Simulation summary

[LDA] HfZrS2Te2 [#6]: volume = 24 Å³ per atom